NiPdZn2As2 (P-4m2), -0.75% axial strain in the [100] direction
functional: DFT (r2SCAN)
remark: without LO-TO splitting
top optical phonon: 234 cm⁻¹

HIrS2 (R3m)
functional: DFT-PBEsol
hole mass (harmonic mean over directions): 0.922 m_e

InMnGaF6 (P312), ε_biax = +1.5% in the (0001) plane
functional: hybrid DFT (HSE06)
lowest optical phonon at the zone centre (negative if imaginary): 46.48 cm⁻¹

beta-silver tetraiodocadmate (I-42m), ε_biax = +2.4% in the (100) plane
functional: DFT-PBEsol
lowest optical phonon at the zone centre (negative if imaginary): 30.07 cm⁻¹
mean electronic relative permittivity: 5.013
long-wavelength refractive index (mean over directions): 2.239

Mg2CuAl (Amm2)
functional: PET-OMAD-S (machine-learned potential)
bulk modulus: 57 GPa

Ga5P2As2Sb (R3m), +1% biaxial strain in the (10-10) plane, other dimensions held
functional: DFT-PBEsol
remark: without LO-TO splitting
top optical phonon: 349 cm⁻¹

ordered Mg1.25Cd0.75C (P-43m)
functional: HISS
hole mass (harmonic mean over directions): 0.470 m_e
shear modulus (Hill average): 53.58 GPa
Young's modulus (Hill average): 137.7 GPa
highest zone-centre vibration of the computed cell: 516.8 cm⁻¹
Poisson's ratio (Hill average): 0.285
longitudinal speed of sound in a polycrystal: 5.976 km/s

Au2ZnGeTe4 (I-4), on the lattice of Ag2ZnGeTe4
functional: SCAN+rVV10
calculated band gap: 0.0 eV

aluminium thiophosphate (I-4), ε_biax = -1% in the (001) plane
functional: DFT-PBEsol
calculated smallest direct gap: 2.481 eV

CdHg2Zn2O5 (R3m)
functional: hybrid DFT (HSE06)
volume: 15 Å³ per atom

Be2GePbP4 (I-4)
functional: hybrid DFT (HSE06)
calculated smallest direct gap: 1.314 eV

Be3Zn5S7Se (P3m1)
functional: PET-MAD-S 1.6 (machine-learned potential)
shear modulus (Hill average): 40.68 GPa
Young's modulus (Hill average): 104.2 GPa
elastic constant C11: 132.0 GPa
elastic constant C12: 55.56 GPa
elastic constant C13: 42.53 GPa
elastic constant C33: 169.3 GPa